Computed values

Cd3Se2Te in P31m, Sb replacing Cd (SbCd) (next to 4 Se), on 1 of 18 sublattice sites; r²SCAN0; calculated energy separation between the highest filled and lowest empty states 1.836 eV; net spin magnetization integrated over the cell 1 Bohr magnetons; highest spin moment of any atom 0.531 Bohr magnetons
ordered In0.5Ga0.5P0.5Sb0.5 in P3m1, As replacing Sb (AsSb), on 1 of 9 sublattice sites; PBEsol; calculated energy separation between the highest filled and lowest empty states 0.000 eV
In7N2PAs4 in Imm2; HSE12; calculated energy separation between the highest filled and lowest empty states 0.132 eV
KNaWO2F4 in P4/nmm, neutral W on the Na site (WNa), 36-atom simulation cell; r²SCANh; calculated energy separation between the highest filled and lowest empty states 0.620 eV; net spin magnetization integrated over the cell 1 Bohr magnetons; highest spin moment of any atom 0.476 Bohr magnetons
LiSr4B3N6 in Im-3m, neutral B-site vacancy (VB), 28-atom simulation cell; DD-RSH-CAM; calculated energy separation between the highest filled and lowest empty states 2.160 eV; net spin magnetization integrated over the cell 1 Bohr magnetons; highest spin moment of any atom 0.266 Bohr magnetons
ZnGaBi in F-43m, neutral interstitial H atom (H_i), 24-atom simulation cell; MS-PBEl; calculated energy separation between the highest filled and lowest empty states 0.000 eV
Zr2Pd2InSb in I-42d, Co substituting for Pd, 1 in 8; HSE06; calculated energy separation between the highest filled and lowest empty states 0.000 eV
ordered In0.5Al0.5As0.5Sb0.5 in R3m, Zn replacing Al (ZnAl), on 1 of 7 sublattice sites; WC; calculated energy separation between the highest filled and lowest empty states 0.000 eV
GeO2 in I-4, N replacing O (NO) (site 2 of 2), on 1 of 24 sublattice sites; PBEsol; calculated energy separation between the highest filled and lowest empty states 0.988 eV
Ga5AlAsSb5 in Pm, B replacing Ga (BGa) (site 5 of 5), on 1 of 20 sublattice sites; SCAN+rVV10; calculated energy separation between the highest filled and lowest empty states 0.000 eV
MgSn3O4, neutral Mg-site vacancy (VMg) in a sheet, 32-atom simulation cell; HISS; calculated energy separation between the highest filled and lowest empty states 1.777 eV; net spin magnetization integrated over the cell 2 Bohr magnetons; highest spin moment of any atom 0.126 Bohr magnetons
Ti5Pt4NiGe5 in Cm, neutral Ti-site vacancy (VTi) (site 1 of 5), 45-atom simulation cell; HSE06; calculated energy separation between the highest filled and lowest empty states 0.000 eV